Compound & Space group & System & Method & Remark & Result \\
\hline
thermal ALD of Ni on Ni(111) from Ni(tmeda)Cl2, then (CH3)3CNH2 & - & doses: 10 Pa for 2 s then 100 Pa for 10 s, with 5 s purges, tmeda: tetramethylethylenediamine & a mean-field microkinetic model on RPBE//rev-vdW-DF2 (worse than guessing on published processes) & this model missed its lab check; the model has no sink for the precursor's carbon, so any that stays limits growth; the precursor may be bound too weakly, as this method favours another spin; unlimited, CVD-like growth from an endless supply of gas, with solid C favoured & net Ni loading per cycle at T = 400 °C 0.66 atoms/nm² \\
SiO$_{2}$(101) (α-cristobalite, OSiMe3: 2.4 nm⁻², OH: 2.4 nm⁻²) & - & C atom (in a molecule with no bond to the surface; bonded to 3 H and N; one of 4 alike) of intact adsorbed W(NtBu)2(NMe2)2, surface coverage 0.61 nm⁻² & PBEsol ΔSCF on r2SCAN+rVV10 geometries & not checked against measurements; one of several forms of this termination & ΔBE C 1s (ref. C bonded to 3 H and N in gaseous W(NtBu)2(NMe2)2) -0.94 eV \\
monoclinic P21/c Hf$_{0.5}$Zr$_{0.5}$O$_{2}$ co-doped with Sr (6.25%) and Nb (12.5%) on the cation sublattice & - & cell and ions relaxed to zero stress, single Hf$_{13}$Zr$_{13}$Nb$_{4}$Sr$_{2}$O$_{64}$ SQS cell & HSE06 & not checked against measurements & average high-frequency dielectric constant ε$_{∞}$ 4.49 \\
copper dialuminide & I4/mcm & free-standing (110) slab, 3.11 nm thick,, atomic layers: 29, termination: Al on both faces, as-cut spacing to next Al layer: 1.35 Å, adsorbate: ordered F on top face, coverage: 4.9 atoms/nm² & r2SCAN & not checked against measurements & E$_{ads}$ per F atom (vs. ½ F$_{2}$, negative = exothermic, ZPE excluded) -4.85 eV \\
clean α-Al$_{2}$O$_{3}$(0001) & - & F atom (bonded to C; one of 2 alike) of intact adsorbed CF2, surface coverage 0.73 nm⁻² & HSE06 ΔSCF on r2SCAN+rVV10 geometries & not checked against measurements; at best metastable, as a reacted form is lower; less sure, as electrons probably drifted into a level that the hole pulls down & ΔBE(F 1s) vs. F bonded to C in CF$_{2}$(g) -1.75 eV \\
wurtzite Al0.67Sc0.33N with Y on 16.7% of the cation sites & - & (0001) film at +1% biaxial strain, one quasi-random Al24Sc16Y8N48 cell, lowest unconstrained path found for polarization reversal in 48 formula units & r2SCAN+rVV10 & not checked against measurements & polarization switching barrier 38.5 meV per formula unit \\
alpha-quartz germanium(IV) oxide & - & substitutional yttrium on the germanium site, charge +1, spin 1, about C1 symmetry, nucleus: Ge with 4 O at 1.72 to 1.81 Å, 4.04 Å from the atom with the most spin & HSE06 & a lower, rearranged state exists; the ground state is unsure; the isotropic part lacks core polarization & ⁷³Ge Fermi contact hyperfine interaction 9.26 MHz; ⁷³Ge anisotropic hf coupling A$_{aniso}$ (A∥ = A$_{iso}$ + 2A_aniso) 0.22 MHz \\
ZnO (space group P63mc) doped with 1.2×10²¹ cm⁻³ As (2.78% of the Zn sublattice) & - & periodic neutral dopants, r2SCAN lattice of the undoped material, dopant site symmetry m, SOC not included & LAK on r2SCAN geometries & not checked against measurements; another form is close in energy, and other methods may prefer it & electron–dopant scattering potential (rms matrix element × cell volume) for states 0.60 Å⁻¹ apart and 1.05 eV from the band edge 140 eV Å³ \\